Simulation summary

Calculations on CoFe2Mn (No. 139) with HSE06 (remark: doubtful: it relaxed to a cell whose proportions differ from the given one's by over 8%) yield a density of states within about 0.2 eV of the Fermi energy of 0.367 states/eV per atom, a spin polarisation in the vicinity of the Fermi level of -35.18 % and a largest local spin magnetic moment μ_spin of 3.953 μB.
Calculations on Co3Pd5 (No. 10) with MACE-MPA-0 (machine-learned potential) (remark: not the ground state) yield a Debye temperature Θ_D from the average sound velocity of 370.8 K.
With HSE06+D3, we obtain for AsITe (No. 12) a theoretical band gap of 0.92 eV.
With PBEsol, we obtain for Ba2O6SnTi (No. 225) (-0.75% biaxial strain in the (001) plane) (remark: without LO-TO splitting) a top zone-centre optical mode of 765 1/cm.
With LDA, we obtain for BiLa4S7 (No. 115) a volume per atom of 22.6 Å³/atom.
With HSE06+D3, we obtain for InS2Sb3Te4 (No. 6) (-2% biaxial strain in the (001) plane) a longest In–neighbour distance in the first coordination sphere of 3.446 Å and a strain along the (001) plane normal of 2.069 %.
With r2SCAN, we obtain for NiAu8 (I4/mmm) (-1% uniaxial strain along [100]) a lattice constant c of 4.050 Å, a density of 17.94 g/cm³, a ⟨d_NN⟩ of 2.808 Å, a shortest Au–X distance (X in the first shell) of 2.779 Å, a longest Au–neighbour distance in the first coordination sphere of 2.994 Å and an average Poisson strain of 0.443 %.
Calculations on Ti3Sb (Pm-3n) (-0.8% biaxial strain in the (001) plane) with PBEsol yield a density of states within about 0.2 eV of the Fermi energy of 1.632 states/eV per atom, a ΔE vs. the undeformed cell of 2.374 meV per atom and an average in-plane normal stress (+ tensile, − compressive) of -2.093 GPa.